DFT results

Within r²SCAN, Zn3Ta4Y2N3 (C2/c, No. 15) is found to have a minimum Ta–N interatomic distance of 2.12 Å, a minimum Y–N interatomic distance of 2.41 Å and a minimum Zn–Zn interatomic distance of 2.76 Å.
ordered AuI0.5Br0.5 (P2/c, No. 13) was studied in r²SCAN+rVV10, where its average Bader volume of Au equals 26.2 Å³, its average Bader volume of I equals 37.2 Å³ and its average Bader volume of Br equals 31.7 Å³.
GaCuGeS4 (I-4, No. 82) was studied in r²SCAN, where its effective mass of electrons in the (001) plane equals 0.39 m₀ and its c-axis electron effective mass equals 0.48 m₀.
Within r²SCAN, MgZr3Co2 (P4/mmm) is found to have a net spin moment of 0.00 μB per atom.
Cs2Dy2NpS6 (C2/m) was studied in r²SCAN+rVV10, where its cell volume per atom equals 30.9 Å^3/atom.
Within r²SCAN, RuZr5Sb3 (P63/mcm, No. 193) is found to have an absorptive part of the interband relative permittivity at 3 eV of 19 and an absorptive part of the interband relative permittivity at 5 eV of 12.
Within r²SCAN, Zr2GdF11 (Ibam, No. 72) is found to have an energy separation between the spin-up and spin-down valence band maxima of 0.03 eV and an onset of opposite-spin states above the bottom of the conduction band of 0.24 eV.
Ca3Ag2Sn (P4/mmm) was studied in r²SCAN, where its minimum Ca–Ag interatomic distance equals 3.19 Å and its minimum Ca–Sn interatomic distance equals 3.31 Å.
Within r²SCAN, Pt5Rh4Ru (P4/mmm, No. 123) is found to have an elastic shear modulus of 120 GPa, an E of 312 GPa, a Poisson ratio of 0.30, a density of 17.1 g/cm³, a B of 260 GPa and a Ranganathan–Ostoja-Starzewski anisotropy index of 0.30.
Within r²SCAN+rVV10, Fr2GeSe4 (C2/m, No. 12) is found to have a ⟨q_Bader⟩(Fr) of 0.81 e, a ⟨q_Bader⟩(Ge) of 1.02 e and a ⟨q_Bader⟩(Se) of -0.66 e.
Within r²SCAN, ScAsSe (I4/mmm, No. 139) is found to have a (ρλ)_max (worst transport axis) of 609 ×10⁻¹⁶ Ω m².
Am6MoO12 (R-3) was studied in r²SCAN, where its partial DOS of Am 6d states at EF per eV and Am atom equals 0.008, its partial DOS of Am 5f states at EF per eV and Am atom equals 0.18, its partial DOS of Mo 4d states at EF per eV and Mo atom equals 0.075 and its partial DOS of O 2p states at EF per eV and O atom equals 0.019.